Computed values

formula  symmetry  functional  4s orbital population per Ge atom (occupied states)  DOS-weighted average of E − E_VBM over occupied Ge 4s states [eV]  4p orbital population per Ge atom (occupied states)  4p orbital population per Se atom (occupied states)  DOS-weighted average of E − E_VBM over occupied Se 4p states [eV]
SrGe3Se4  No. 6  r2SCAN+rVV10  1.8  -7.15  2.1  4.6  -2.80